crystal	system	functional	remark	result
C-doped tetragonal (P42/nmc) Hf0.5Zr0.5O2 with C on 1.56% of anion sites and charge-compensating O vacancies on 1.56% of O sites	stress-free, one quasi-random Hf16Zr16CO62 cell	r2SCAN+rVV10	this method missed its lab check; the cell is held, and may deform if free	mean static k value at fixed strain 53.3; ε_min^S (static, smallest principal value) 19.5; second-largest principal static permittivity at constant strain 54.0; maximum principal static dielectric constant, strain-clamped 86.5
BaTiO3 (perovskite, 8 f.u.) with 1 Zn-for-Ti and 2 Nb-for-Ti substitutions	lowest arrangement found, stress-free, space group Cm, pseudocubic axes a ≤ b ≤ c, single domain at 0 K and fixed strain	GGA-PBEsol	the same calculation in r2SCAN+rVV10 missed its lab check; the cell is polar, so this may be a frozen ferroelectric's response	mean static relative permittivity 73.5; static relative permittivity along the a axis 116; static relative permittivity along the b axis 52.3; c-axis static dielectric constant 52.3
Ba-W co-doped m-Hf0.5Zr0.5O2 (P21/c), 6.25 cat% Ba and 6.25 cat% W	stress-free, one quasi-random Hf14Zr14Ba2W2O64 cell	GGA-PBEsol	-	mean static k value at fixed strain 24.1; ε_min^S (static, smallest principal value) 19.8; second-largest principal static permittivity at constant strain 25.0; maximum principal static dielectric constant, strain-clamped 27.5
anatase TiO2 with 1 Lu for Ti and 1 Ta for Ti in 16 formula units	lowest arrangement found, stress-free, space group Pm, the ideal anatase cell's axes a ≤ b, single domain at 0 K and fixed strain	LDA	the same calculation in r2SCAN+rVV10 missed its lab check	mean static relative permittivity 91.2; static relative permittivity along the a axis 183; static relative permittivity along the b axis 66.1; c-axis static dielectric constant 24.3
polar Pca2₁ phase of HfO2 with 6.25 cat.% Ba and compensating vacancies on 3.12% of O sites	(111) film at 0% biaxial strain, one quasi-random Hf30Ba2O62 cell	LDA	not checked against measurements	mean static k value at fixed strain 21.6; film k value (static, out-of-plane, fixed strain) 22.3; tr(ε_∞)/3 5.12; static dielectric constant along the long a axis at fixed strain 20.0; static dielectric constant along b at fixed strain 22.1; polar-axis (c) static dielectric constant, strain-clamped 22.8
polar orthorhombic HfO2 (space group Pca2_1) with 6.25% of the cations replaced by Ca and 12.5% by Nb	stress-free, one quasi-random Hf26Nb4Ca2O64 cell	GGA-PBEsol	linear only in small fields	mean static k value at fixed strain 26.1; static dielectric constant along the long a axis at fixed strain 22.1; static dielectric constant along b at fixed strain 30.8; polar-axis (c) static dielectric constant, strain-clamped 25.2
12.5 cat% La-doped polar orthorhombic HfO2 (Pca21) with charge-compensating vacancies on 3.12% of the oxygen sites and dopants sequentially filling neighboring cation layers perpendicular to the c axis	stress-free, Hf28La4O62 cell	GGA-PBEsol	the polar phase is strongly distorted	mean static k value at fixed strain 24.2; static dielectric constant along the long a axis at fixed strain 23.3; static dielectric constant along b at fixed strain 24.9; polar-axis (c) static dielectric constant, strain-clamped 24.4
polar orthorhombic ZrO2 (space group Pca2_1) with 3.12% of the cations replaced by Ga and 3.12% by V	stress-free, one quasi-random Zr30GaVO64 cell	r2SCAN+rVV10	-	mean static k value at fixed strain 28.3; static dielectric constant along the long a axis at fixed strain 23.3; static dielectric constant along b at fixed strain 29.9; polar-axis (c) static dielectric constant, strain-clamped 31.8
polar orthorhombic (Pca21) HfO2 with Sc on 6.25% of the cation sites and H on 3.12% of the anion sites	stress-free, one quasi-random Hf30Sc2O62H2 cell	LDA	-	mean static k value at fixed strain 20.7; static dielectric constant along the long a axis at fixed strain 18.6; static dielectric constant along b at fixed strain 22.4; polar-axis (c) static dielectric constant, strain-clamped 21.2
polar orthorhombic (Pca21) ZrO2 with Ca on 6.25% of the cation sites and compensating vacancies on 3.12% of the O sites	(001) film at 0% biaxial strain, one quasi-random Zr30Ca2O62 cell	GGA-PBEsol	not checked against measurements; the polar phase is strongly distorted	mean static k value at fixed strain 31.4; film k value (static, out-of-plane, fixed strain) 38.7; tr(ε_∞)/3 5.37; static dielectric constant along the long a axis at fixed strain 24.5; static dielectric constant along b at fixed strain 31.0; polar-axis (c) static dielectric constant, strain-clamped 38.7
perovskite BaZrO3 with 1 Zr replaced by C in a supercell of 8 formula units	stress-free, space group Cm, pseudocubic axes a ≤ b ≤ c, single domain at 0 K and fixed strain	GGA-PBEsol	the same calculation in r2SCAN+rVV10 missed its lab check; the cell is polar, so this may be a frozen ferroelectric's response	mean static relative permittivity 41.7; static relative permittivity along the a axis 39.1; static relative permittivity along the b axis 43.0; c-axis static dielectric constant 43.0
anatase TiO2 co-doped with 3 Sb and 1 Li on Ti sites per 16 formula units	lowest arrangement found, stress-free, space group C2, the ideal anatase cell's axes a ≤ b, single domain at 0 K and fixed strain	LDA	the same calculation in r2SCAN+rVV10 missed its lab check	mean static relative permittivity 29.0; static relative permittivity along the a axis 33.6; static relative permittivity along the b axis 33.6; c-axis static dielectric constant 19.9
tetragonal (P42/nmc) HfO2 with Y on 12.5% of the cation sites and compensating vacancies on 3.12% of the O sites	clamped to the polar phase's (111) plane at -2% biaxial strain, in its own lowest orientation, one quasi-random Hf28Y4O62 cell	GGA-PBEsol	the same calculation in r2SCAN+rVV10 missed its lab check; the tetragonal cell is distorted, and is tetragonal only on average	mean static k value at fixed strain 41.1; static permittivity normal to the film at fixed strain, with its fourfold axis at about 55° to the film's normal 56.9; ε_min^S (static, smallest principal value) 25.6; second-largest principal static permittivity at constant strain 34.0; maximum principal static dielectric constant, strain-clamped 63.8
P21/c ZrO2 with 3.12% of the cations replaced by Zn, charge-balanced by O vacancies at 1.56% site concentration	clamped to the polar phase's (001) plane at +2% biaxial strain, in its own lowest orientation, one quasi-random Zr31ZnO63 cell	r2SCAN+rVV10	not checked against measurements	mean static k value at fixed strain 19.4; low-frequency clamped dielectric constant normal to the film, long and twofold axes in-plane 21.8; tr(ε_∞)/3 4.82; ε_min^S (static, smallest principal value) 16.5; second-largest principal static permittivity at constant strain 20.0; maximum principal static dielectric constant, strain-clamped 21.9
Pca2₁ Hf0.75Zr0.25O2 with 6.25% Si on the cation sites	stress-free, one quasi-random Hf23Zr7Si2O64 cell	HSE	-	mean static k value at fixed strain 25.3; static dielectric constant along the long a axis at fixed strain 18.8; static dielectric constant along b at fixed strain 27.2; polar-axis (c) static dielectric constant, strain-clamped 30.0
tetragonal (P42/nmc) HfO2 with La on 6.25% of the cation sites and compensating vacancies on 1.56% of the O sites, with the dopants filling adjacent cation planes in turn, normal to the polar phase's c axis	stress-free, Hf30La2O63 cell	HSE	the same calculation in r2SCAN+rVV10 missed its lab check; the tetragonal cell is distorted, and is tetragonal only on average; linear only in small fields	mean static k value at fixed strain 30.6; ε_min^S (static, smallest principal value) 24.2; second-largest principal static permittivity at constant strain 29.2; maximum principal static dielectric constant, strain-clamped 38.4
(001) superlattice composed of the perovskites BaTiO3 and BaSnO3	2 and 2 cation planes in turn, stress-free, space group Amm2, pseudocubic axes a ≤ b, single domain at 0 K and fixed strain	GGA-PBEsol	the same calculation in r2SCAN+rVV10 missed its lab check; its symmetry isn't settled	mean static relative permittivity 27.2; ε_⊥(ω = 0) normal to the layers 32.3; static relative permittivity along the a axis 24.7; static relative permittivity along the b axis 24.7; c-axis static dielectric constant 32.3
t-Hf0.5Zr0.5O2:K (P42/nmc) with 6.25% K on the cation sublattice and 4.69% charge-compensating V_O on the O sublattice	stress-free, one quasi-random Hf15Zr15K2O61 cell	r²SCAN	the same calculation in r2SCAN+rVV10 missed its lab check; the tetragonal cell is distorted, and is tetragonal only on average	mean static k value at fixed strain 29.1; ε_min^S (static, smallest principal value) 24.0; second-largest principal static permittivity at constant strain 28.1; maximum principal static dielectric constant, strain-clamped 35.1
tetragonal (P42/nmc) HfO2 with Al on 6.25% of the cation sites and W on 3.12% of the cation sites	stress-free, one quasi-random Hf29Al2WO64 cell	HSE	the same calculation in r2SCAN+rVV10 missed its lab check; the tetragonal cell is distorted, and is tetragonal only on average	mean static k value at fixed strain 22.2; ε_min^S (static, smallest principal value) 16.1; second-largest principal static permittivity at constant strain 23.9; maximum principal static dielectric constant, strain-clamped 26.5
tetragonal (P42/nmc) HfO2 with Ca on 6.25% of the cation sites and W on 6.25% of the cation sites	stress-free, one quasi-random Hf28Ca2W2O64 cell	r²SCAN	the same calculation in r2SCAN+rVV10 missed its lab check; the tetragonal cell is distorted, and is tetragonal only on average; linear only in small fields; functionals disagree widely	mean static k value at fixed strain 59.2; ε_min^S (static, smallest principal value) 20.4; second-largest principal static permittivity at constant strain 48.9; maximum principal static dielectric constant, strain-clamped 108.3
perovskite SrTiO3 with 6 Ca for Sr and 6 Zr for Ti in 8 formula units	one quasi-random cell, stress-free, space group P1, pseudocubic axes a ≤ b ≤ c, single domain at 0 K and fixed strain	LDA	the same calculation in r2SCAN+rVV10 missed its lab check; the perovskite cell's tilts and polarity may come from its cation order; the cell is polar, so this may be a frozen ferroelectric's response; omits the quantum motion that keeps real SrTiO3 non-polar	mean static relative permittivity 49.7; static relative permittivity along the a axis 73.3; static relative permittivity along the b axis 44.2; c-axis static dielectric constant 31.4
polar orthorhombic (Pca21) Hf0.5Zr0.5O2 with Y on 3.12% of the cation sites and F on 1.56% of the anion sites	stress-free, one quasi-random Zr16Hf15YO63F cell	r2SCAN+rVV10	-	mean static k value at fixed strain 22.8; static dielectric constant along the long a axis at fixed strain 19.9; static dielectric constant along b at fixed strain 24.4; polar-axis (c) static dielectric constant, strain-clamped 23.9
polar orthorhombic Hf0.5Zr0.5O2 (space group Pca2_1) with 6.25% of the cations replaced by Y and 3.12% of the anions replaced by H	stress-free, one quasi-random Hf15Zr15Y2O62H2 cell	HSE	-	mean static k value at fixed strain 22.5; static dielectric constant along the long a axis at fixed strain 19.4; static dielectric constant along b at fixed strain 23.7; polar-axis (c) static dielectric constant, strain-clamped 24.3
tetragonal (P42/nmc) ZrO2 with La on 3.12% of the cation sites, Sc on 3.12% of the cation sites and compensating vacancies on 1.56% of the O sites	stress-free, one quasi-random Zr30LaScO63 cell	r²SCAN	the same calculation in r2SCAN+rVV10 missed its lab check; the tetragonal cell is distorted, and is tetragonal only on average	mean static k value at fixed strain 43.1; ε_min^S (static, smallest principal value) 20.3; second-largest principal static permittivity at constant strain 51.4; maximum principal static dielectric constant, strain-clamped 57.6
t-HfO2:Be (P42/nmc) with 3.12% Be on the cation sublattice and 1.56% charge-compensating V_O on the O sublattice	clamped to the polar phase's (111) plane at -2% biaxial strain, in its own lowest orientation, one quasi-random Hf31BeO63 cell	r²SCAN	the same calculation in r2SCAN+rVV10 missed its lab check; the tetragonal cell is distorted, and is tetragonal only on average	mean static k value at fixed strain 28.0; static permittivity normal to the film at fixed strain, with its fourfold axis at about 55° to the film's normal 29.8; ε_min^S (static, smallest principal value) 19.0; second-largest principal static permittivity at constant strain 32.4; maximum principal static dielectric constant, strain-clamped 32.7
monoclinic (P21/c) HfO2 with Al on 9.38% of the cation sites and V on 9.38% of the cation sites	stress-free, one quasi-random Hf26Al3V3O64 cell	r2SCAN+rVV10	-	mean static k value at fixed strain 19.9; ε_min^S (static, smallest principal value) 15.5; second-largest principal static permittivity at constant strain 21.1; maximum principal static dielectric constant, strain-clamped 23.1
perovskite CaTiO3 with 1 Ca replaced by Pb in a supercell of 8 formula units	stress-free, space group Pm, pseudocubic axes a ≤ b ≤ c, single domain at 0 K and fixed strain	GGA-PBEsol	the same calculation in r2SCAN+rVV10 missed its lab check; the perovskite cell's tilts and polarity may come from its cation order; the cell is polar, so this may be a frozen ferroelectric's response; r2SCAN+rVV10 overestimates undoped CaTiO3's permittivity	mean static relative permittivity 287; static relative permittivity along the a axis 470; static relative permittivity along the b axis 226; c-axis static dielectric constant 164
aluminum and chlorine co-doped monoclinic ZrO2 (P21/c) with cation-site and anion-site dopant fractions of 3.12% and 1.56% respectively	stress-free, one quasi-random Zr31AlO63Cl cell	HSE	-	mean static k value at fixed strain 19.2; ε_min^S (static, smallest principal value) 16.4; second-largest principal static permittivity at constant strain 19.8; maximum principal static dielectric constant, strain-clamped 21.3
polar Pca2₁ phase of ZrO2 with 12.5 cat.% Sc and compensating vacancies on 3.12% of O sites	(001) film at +2% biaxial strain, one quasi-random Zr28Sc4O62 cell	GGA-PBEsol	not checked against measurements	mean static k value at fixed strain 31.1; film k value (static, out-of-plane, fixed strain) 37.4; tr(ε_∞)/3 5.37; static dielectric constant along the long a axis at fixed strain 23.5; static dielectric constant along b at fixed strain 32.4; polar-axis (c) static dielectric constant, strain-clamped 37.4
scandium and hydrogen co-doped monoclinic Hf0.5Zr0.5O2 (P21/c) with cation-site and anion-site dopant fractions of 6.25% and 3.12% respectively	stress-free, one quasi-random Hf15Zr15Sc2O62H2 cell	r²SCAN	-	mean static k value at fixed strain 18.3; ε_min^S (static, smallest principal value) 15.4; second-largest principal static permittivity at constant strain 19.1; maximum principal static dielectric constant, strain-clamped 20.4